Calculated properties

r²SCAN with HSE06 band edges predicts that tantalum on the molybdenum site in BaMo3O10 (P21/c, #14) (on the 4e position, fractional coordinates 0.33, 0.65, 0.63) (remark: further charges may be stable) has a transition level above valence band (+2/+1) of 1.17 eV, a transition level below conduction band (+2/+1) of 2.59 eV, a transition level above valence band (+1/-1) of 1.38 eV and a transition level below conduction band (+1/-1) of 2.39 eV.

r²SCAN with HSE06 band edges predicts that an oxygen-on-fluorine antisite defect in tetragonal YOF (P4/nmm, #129) (remark: further charges may be stable) has a transition level above valence band (0/-1) of 1.40 eV and a transition level below conduction band (0/-1) of 5.24 eV.